{"compound": "dissociative electron attachment to gas-phase Cr(C6H6) giving Cr⁻ + C6H6", "method": "ωB97M-V//ωB97X-D3(BJ)", "remark": "not checked against measurements", "thermochemical onset at 0 K [eV]": -0.51}
{"compound": "Mo", "space_group": "Im-3m", "system": "ordered alloy with Be on 1 of 16 Mo sites, neutral Mo15Be cell of symmetry Pm-3m, in tension along [100], other stresses relaxed", "method": "r2SCAN meta-GGA", "remark": "not checked against measurements; earlier instabilities weren't tested", "ideal tensile strength σ_ideal at the first Cauchy stress maximum [GPa]": 26.6, "engineering tensile strain at peak stress [%]": 12.5, "change in ideal tensile strength relative to the pure host [%]": -15.8}
{"compound": "Li/Si co-substituted wurtzite AlN with cation-site fractions of 8.33% Li and 16.7% Si", "system": "fully relaxed, one Al36Si8Li4N48 SQS, lowest unconstrained polarization switching pathway found for 48 f.u.", "method": "r2SCAN+rVV10", "VTS per cation [Å3]": 20.73, "c/a (TS)": 1.618, "theoretical band gap Eg (at the transition state) [eV]": 2.87}
{"compound": "hexagonal La2O3", "system": "Sr_La, total spin moment of 2 μB in the +1 charge state and 1 μB in the 0 charge state", "method": "HISS", "remark": "the same atoms are lower as another defect; such values missed their lab check", "Franck–Condon relaxation energy in charge state +1 after a vertical transition from charge state 0 [eV]": 1.11, "Huang–Rhys factor for lattice relaxation after the charge-state change 0 → +1, evaluated in charge state +1": 42, "effective phonon energy at charge +1, +1/0 configuration coordinate [meV]": 21, "Franck–Condon relaxation energy in charge state 0 after a vertical transition from charge state +1 [eV]": 1.18, "Huang–Rhys factor for lattice relaxation after the charge-state change +1 → 0, evaluated in charge state 0": 43, "effective phonon energy at charge 0, +1/0 configuration coordinate [meV]": 23}
{"compound": "4H-SiC", "system": "(C_i–Sc_Si) defect complex, 4H polytype, charge 0, spin 1/2, on the quasi-cubic site of Si, about Cs symmetry, nucleus: Sc with 6 C at 2.09 to 2.61 Å, part of the defect, 2.34 Å from the atom with the most spin", "method": "PBEsol on HSE06 geometries", "∫(ρ↑ − ρ↓) dV over the atom's Voronoi cell [electrons]": 0.155}
{"compound": "elementary step SiHCl3* → SiHCl2* + Cl* on the Si termination of NbSi2(10-12) at 6.5 nm⁻² Br precoverage", "system": "slab area 1.53 × 10⁻¹⁴ cm² per cell", "method": "harmonic transition-state theory on rev-vdW-DF2", "remark": "this method missed its lab check on clean surfaces' barriers; the surface itself rearranges; the layer rearranges into a higher form than its reference, and a lower one may exist", "base-10 logarithm of the forward reaction rate constant in s⁻¹ at 200 °C": -17.9, "base-10 logarithm of the forward reaction rate constant in s⁻¹ at 300 °C": -12.7, "base-10 logarithm of the forward reaction rate constant in s⁻¹ at 400 °C": -9.1, "log10 of the site-normalized backward rate constant in s⁻¹ at unit coverages, 300 °C": -5.6, "log10(sr) at 300 °C, with sr the reactive sticking coefficient without blocking by the layer": -26.1}
{"compound": "amorphous In-Zn oxide (In:Zn = 5:1)", "system": "O atom (neighbours Zn at 2.03 Å (which has 4 O), In at 2.15 Å (5 O), In at 2.28 Å (5 O), In at 2.32 Å (5 O); 2.6 Å from the defect) at an O vacancy (charge +2; the missing O was bonded to 4 In and 1 Zn; nearest metals Zn at 2.2 Å, In at 2.5 Å, In at 2.6 Å, In at 2.7 Å and In at 2.8 Å), 1 eV broadening, energy scale calibrated to ZnO's measured peak", "method": "r2SCAN with half a core hole", "remark": "such values missed their lab check; a learned potential made the glass", "O K-edge onset energy (σ = 0.25 Mb) [eV]": 531.15, "center of gravity of the O K-edge absorption from 528 to 548 eV [eV]": 538.08, "location of the 1st of 3 maxima in the O K-edge absorption cross-section [eV]": 533.9, "position of the 2nd of 3 oxygen K-edge absorption peaks [eV]": 536.6, "O K-edge XANES peak position (peak 3 of 3) [eV]": 543.3}
{"compound": "(Al, V) co-doped monoclinic ZrO2 (P21/c) with 3.12% Al and 3.12% V on the cation sites", "system": "zero stress, one Zr30AlVO64 special quasirandom structure (SQS)", "method": "DFT-LDA", "average clamped static dielectric constant": 23.1, "smallest principal static relative permittivity, strain-clamped": 16.7, "middle principal static relative permittivity at fixed strain": 22.3, "largest principal static εr at constant strain": 30.3}
{"compound": "amorphous gallium zinc oxide with an atomic Ga:Zn ratio of 1:2", "system": "O atom (bonded to 1 Ga and 2 Zn; 3.04 Å from the defect) at interstitial H (charge -1; as a hydroxyl; nearest metals Zn at 2.4 Å, Zn at 2.4 Å, Zn at 2.4 Å, Zn at 2.7 Å and Ga at 2.9 Å)", "method": "LAK on r2SCAN geometries", "remark": "such values missed their lab check; a learned potential made the glass; it may ionize in a larger cell; metals trap two of the electrons, and in HSE06 such forms are almost never as stable as charge +1; includes a lasting rearrangement of the glass", "¹⁷O quadrupolar coupling constant C_Q [MHz]": 5.03}
{"compound": "H-saturated diamond(100)-(2×1) dimer rows, one H per dimer atom", "system": "etch step (*C)2(*CH)CH + Br(g) → (*C)2(*CH)C• + HBr(g) (Br• taking H), periodic surface cell, 1.01 nm² in area", "method": "HSE06-D3(BJ)//r2SCAN+rVV10 with a ωB97M-V cluster correction", "remark": "not checked against measurements; without the halogen atom's spin-orbit coupling", "ΔEr from isolated reactants to desorbed products [eV]": 0.88}
{"compound": "amorphous In-Ga-Zn-O (In:Ga:Zn = 5:1:6)", "system": "In atom (neighbours O at 2.12, 2.17, 2.20, 2.21 and 2.27 Å; H at 1.87 Å; nearest metal Zn at 2.92 Å; 1.87 Å from the defect) at interstitial H (charge -1; as H on metal; nearest metals In at 1.9 Å, In at 2.1 Å, Zn at 2.7 Å, Zn at 2.9 Å and In at 3.1 Å)", "method": "r2SCAN meta-GGA", "remark": "such values missed their lab check, which had only other elements; a learned potential made the glass; usually not the lowest form at this charge", "¹¹⁵In quadrupolar coupling constant C_Q [MHz]": -203, "asymmetry parameter of the nuclear quadrupole interaction": 0.58}
{"compound": "Ge at an Ta site in a-Cu50Ta50", "system": "site-averaged", "method": "RPBE on r2SCAN geometries", "remark": "not checked against measurements; a learned potential made the glass; only 2 sites gave a value", "E_sub (vs. bulk Ge and bulk Ta) [eV]": -0.23}
{"compound": "reaction Ir(hfac)(CO)2* → Ir(CO)2* + hfac* on Ir(111) precovered with 4.3 C2H5 per nm²", "system": "1.61 nm² cell, hfac: hexafluoroacetylacetonate", "method": "r2SCAN+rVV10//rev-vdW-DF2", "remark": "the same calculation in rev-vdW-DF2 missed its lab check on clean surfaces' barriers; the barrier may be too high, as the path starts above the reactants' lowest state; any barrier to entering the layer is left out", "energy of the activated complex relative to the reactant in the gas phase [eV]": -0.54}
{"compound": "cubic BAs", "space_group": "F-43m", "system": "Ge_B, defect charge of +1", "method": "r2SCAN + T-matrix", "remark": "not checked against measurements", "lowest resonant phonon-scattering frequency, sharp or broad, from the scattering phase shifts [THz]": 3.9}
{"compound": "F_O defect in amorphous InGaZnO4", "system": "charge +1, as a fluoride ion, with F bonded to Ga at 1.85 Å, In at 2.33 Å, Zn at 2.44 Å", "method": "r2SCAN meta-GGA", "remark": "a learned potential made the glass", "highest defect-mode frequency in the harmonic, fixed-host approximation [cm⁻¹]": 485, "net atomic charge of that F from Bader analysis [e]": -0.80}
{"compound": "B4 ZnO", "system": "Fe_i, defect charge +2, spin moment 4 μB, concentration 1·10²⁰ cm⁻³, neglecting scattering by free electrons and holes", "method": "PBEsol (partly with r2SCAN force constants) + T-matrix and Boltzmann transport", "remark": "the same calculation in r2SCAN missed its lab check on dopants that give free carriers; the defect's scattering is probably a little low; leaves out scattering by the defect's spin or reorientation; sensitive to a small gap between the defect's levels", "average phonon-defect scattering rate at 1.5 THz due to force-constant changes only [ns⁻¹]": 18, "average phonon-defect scattering rate at 2 THz due to force-constant changes only [ns⁻¹]": 42, "average phonon-defect scattering rate at 3 THz due to force-constant changes only [ns⁻¹]": 88, "average phonon-defect scattering rate at 4 THz due to force-constant changes only [ns⁻¹]": 93}
{"compound": "pristine copper (111) substrate", "system": "surface Cu atom (bonded to 9 Cu, and to Cl and W of the adsorbate; 0.1 Å above the adsorbate-free surface's top heavy atom; one of 2 alike) beside intact adsorbed WCl5, adsorption density 1.14 nm⁻²", "method": "r2SCAN ΔSCF on r2SCAN+rVV10 geometries", "remark": "its lab check passed, but had no case like this; may be in another magnetic state", "binding energy of the Cu 2p3/2 photoemission line (zero at the Fermi level, calibrated using one measured line) [eV]": 932.04, "binding energy offset of the copper 2p3/2 photoemission peak from the substrate's own peak [eV]": -0.76, "initial-state contribution to the Cu 2p3/2 core-level shift relative to the substrate peak [eV]": 0.10, "core-hole screening contribution to the Cu 2p3/2 BE shift relative to the substrate signal [eV]": -0.86}
{"compound": "dangling orbital on indium coordinated by two P and one O in the vicinity of the interface that Al2O3 forms with the In-terminated (001) surface of InP", "system": "0.4 Å into the InP from interface 2, the lower cation-terminated (001) face of InP against Al2O3, total charge +1, reaction: In-H + H in a bond of the channel → bare In + H2", "method": "r2SCAN + transition-state theory with a kT/h prefactor", "remark": "one path at one site in one model; the bonds that change differ from those named; the reactants have a lower arrangement; not checked against measurements", "log10 of the zero-point-energy-corrected forward reaction frequency in Hz (s⁻¹) at 125 °C": 5.7, "log10 of the zero-point-energy-corrected forward reaction frequency in Hz (s⁻¹) at 400 °C": 8.9}
{"compound": "bcc Nb", "system": "interstitial He diffusion, path: the lowest for long-range travel", "method": "DFT (PBEsol)", "remark": "an unconfirmed saddle; this method missed its lab check", "lowest principal value of the elastic dipole difference, saddle point minus orientation-averaged ground state (positive = expansive) [eV]": 0.2, "middle eigenvalue of ΔP = P_saddle − ⟨P_ground state⟩, with ⟨ ⟩ the average over orientations (positive for lattice expansion) [eV]": 0.5, "largest principal value of the saddle-point elastic dipole tensor relative to the orientationally averaged ground-state dipole tensor (positive for lattice expansion) [eV]": 0.6}
{"compound": "Hf1 O4 Zr1", "space_group": "Pc", "system": "Co_Hf, polar orthorhombic phase, Hf and Zr in alternate (001) planes, charge -1, spin 2, about C1 symmetry, nucleus: Zr with 7 O at 2.00 to 2.29 Å, 3.54 Å from the atom with the most spin", "method": "PBEsol on HSE06 geometries", "remark": "hardly checked against measurements for such a metal; the isotropic part is numerically unsure by about 3 MHz; the isotropic part lacks core polarization", "isotropic hyperfine parameter a for zirconium-91 [MHz]": -2.37}
{"compound": "amorphous In-Ga-Zn-O (In:Ga:Zn = 1:3:6)", "system": "nearest metal to an H on metal at an O vacancy holding two H (charge 0)", "method": "LAK on r2SCAN geometries", "remark": "such values missed their lab check; a learned potential made the glass; some sites include a lasting rearrangement of the glass", "mean absolute ⁷¹Ga quadrupolar coupling constant C_Q over 7 sites where that atom is Ga [MHz]": 18.7, "minimum absolute ⁷¹Ga quadrupolar coupling constant C_Q among 7 sites where that atom is Ga [MHz]": 8.3, "highest gallium-71 quadrupolar coupling magnitude C_Q across 7 sites where the atom is gallium [MHz]": 30.8, "1σ spread of the ⁷¹Ga NQCC (C_Q, absolute value) across 7 Ga-occupied sites [MHz]": 8.2}
{"compound": "Pca2₁ HfO2 with Ba on 3.12% and Ta on 6.25% of the cation sites", "system": "fully relaxed, one Hf29Ta2BaO64 SQS, lowest unconstrained polarization switching pathway found for 32 f.u.", "method": "r2SCAN+rVV10", "remark": "not checked against measurements", "activation barrier for ferroelectric switching [meV per formula unit]": 51.1}
{"compound": "aqueous half-reaction [TiF(OH)3(H2O)2] + e⁻ ⇌ [TiF(OH)3(H2O)2]⁻", "method": "r2SCAN-D4/SMD//B3LYP-D4 with no outer waters and a literature proton hydration energy", "remark": "the same calculation in ωB97M-V/SMD missed its lab check; the method's mean absolute error on like measurements is 0.26 V", "standard electrode potential vs SHE [V]": -1.60}
{"compound": "α-cristobalite SiO2(101) surface with 4.9 single silanol groups per nm²", "system": "band of the antisymmetric C-H stretch of CH3 bonded to C (6 modes per cell) at the reacting site after the step O-H* + Hf(OEt)4 → O-Hf(OEt)3* + EtOH, computational cell 1.6 nm² in area", "method": "r2SCAN+rVV10", "remark": "such values missed their lab check in r2SCAN+rVV10; the product may have lower forms", "intensity-weighted band center in the harmonic approximation [cm⁻¹]": 3099, "0→1 transition wavenumber (Morse oscillator estimate) [cm⁻¹]": 2970, "harmonic frequency with H replaced by D [cm⁻¹]": 2296}
{"compound": "Si(100)-(2×1), with one OH and one H on each dimer, and every OH on the same side of the row", "system": "surface O atom (bonded to Si, and to Sn of the adsorbate; level with the adsorbate-free surface's top heavy atom) beside the adsorbed product of the step O-H* + Sn(NMe2)4 → O-Sn(NMe2)3* + HNMe2, coverage 0.85 per nm²", "method": "HSE06 ΔSCF on r2SCAN+rVV10 geometries", "remark": "its lab check passed, but had no case like this; the surface is metastable, as it has a lower form; the product may have lower forms", "O 1s BE (vs. E_vac of the adsorbate-free surface, one-point calibration to experiment) [eV]": 535.27}
{"compound": "amorphous In-Ga-Zn-O (In:Ga:Zn = 1:4:1)", "system": "Ga atom (bonded to 5 O; 3.60 Å from the defect) at an O vacancy (charge +2; the missing O was bonded to 1 In and 3 Ga; nearest metals Ga at 2.1 Å, Ga at 2.2 Å, Ga at 2.3 Å, In at 2.5 Å and Ga at 3.1 Å)", "method": "r2SCAN meta-GGA", "remark": "such values missed their lab check; a learned potential made the glass; includes a lasting rearrangement of the glass", "NQCC C_Q for Ga-71 [MHz]": 18.9, "asymmetry parameter of the nuclear quadrupole interaction": 0.09}
{"compound": "amorphous In-Ga-Zn-O (In:Ga:Zn = 1:1:4)", "system": "O atom (bonded to 1 In and 2 Zn; 2.95 Å from the defect) at interstitial H (charge -1; as a hydroxyl; nearest metals Zn at 2.5 Å, In at 2.6 Å, Zn at 2.9 Å, In at 2.9 Å and Zn at 3.4 Å)", "method": "r2SCAN meta-GGA", "remark": "such values missed their lab check; a learned potential made the glass; metals trap two of the electrons, and in HSE06 such forms are almost never as stable as charge +1; includes a lasting rearrangement of the glass", "¹⁷O quadrupolar coupling constant C_Q [MHz]": 4.94, "asymmetry parameter of the nuclear quadrupole interaction": 0.69}
{"compound": "gaseous SiI3OCH3", "method": "ωB97X-D3(BJ)", "molecular dipole moment [D]": 1.62}
{"compound": "alpha-Al2O3", "space_group": "R-3c", "system": "(Y_Al–Hf_Al) defect complex, charge 0, spin 1/2, about C3 symmetry, nucleus: O with 3 Al at 1.81 to 1.96 Å and 1 Y at 2.09 Å, 4.05 Å from the atom with the most spin, mean of 3 alike", "method": "HSE06 hybrid DFT", "oxygen-17 hyperfine interaction tensor eigenvalue closest to zero [MHz]": -0.70, "¹⁷O principal hyperfine coupling constant (middle by magnitude) [MHz]": -0.78, "principal component of A(¹⁷O) with the largest absolute value [MHz]": -3.22, "core contribution to the ¹⁷O Fermi contact term [MHz]": 0.35}
{"compound": "metal-insulator-metal stack (monoclinic HfO2(001), Ti3AlC(001) electrodes)", "system": "Al atom (bonded to 8 Ti at 2.63 to 2.84 Å and 1 Nb at 2.65 Å; bonded to the added Nb; 0.3 Å into the electrode from the electrode's outer plane) at Nb on Hf's site (2.2 Å into the monoclinic HfO2(001) from the electrode's outer plane) in a stack", "method": "r2SCAN ΔSCF", "remark": "atoms' shifts narrowly missed their lab check; one small model of the interface; the stack's own moments are left out; the frozen core made Al's shifts 12% off in test molecules", "Al 2p core-level shift relative to the mean binding energy inside the defect-free electrode [eV]": -0.75}
{"compound": "pristine monoclinic HfO2(001)", "system": "surface O atom (bonded to 2 Hf; 0.1 Å below the adsorbate-free surface's top heavy atom) beside intact adsorbed RuCp2, adsorption density 0.95 nm⁻²", "method": "r2SCAN+rVV10", "remark": "the surface is metastable, as it has a lower form; a bond of the surface opens", "shortest O–Hf bond [Å]": 1.94, "maximum O–Hf bond length [Å]": 2.01}
{"compound": "amorphous In-Ga oxide (In:Ga = 2:1)", "system": "O atom (bonded to 3 In and 1 Ga; 2.35 Å from the defect) at an O vacancy (charge +2; the missing O was bonded to 2 In and 2 Ga; nearest metals In at 2.1 Å, Ga at 2.2 Å, In at 2.2 Å, Ga at 2.5 Å and Ga at 3.7 Å)", "method": "HSE06 on r2SCAN geometries", "remark": "such values missed their lab check; a learned potential made the glass", "¹⁷O quadrupolar coupling constant C_Q [MHz]": 3.94}